First-principles data

## orthorhombic Tl2ClI (Amm2), -1.5% strain applied along the [100] axis
DFT-LDA results
atomic volume: 31.4 A^3/atom